Simulation summary

HSE06 on r²SCAN geometries run on amorphous Ga-Zn oxide (Ga:Zn = 1:1), O atom (bonded to 1 Ga and 2 Zn; to 1 Ga and 3 Zn without the defect; 2.98 Å from the defect) at an O vacancy (charge +2; the missing O was bonded to 1 Ga and 2 Zn; nearest metals Ga at 2.3 Å, Zn at 2.4 Å, Zn at 2.9 Å, Ga at 2.9 Å and Ga at 3.1 Å) (remark: such values missed their lab check; a learned potential made the glass; the sign means little, as η is near 1) finished: ¹⁷O quadrupolar coupling constant C_Q = 3.73 MHz
LAK on r²SCAN geometries run on a-In–Ga–Zn–O with cation ratio In:Ga:Zn = 2:1:3, O atom (bonded to 2 In and 2 Zn at 1.98 to 2.13 Å), sample 6, generated by quenching, no defect introduced (remark: such values missed their lab check; a learned potential made the glass) finished: ¹⁷O quadrupolar coupling constant C_Q = -2.90 MHz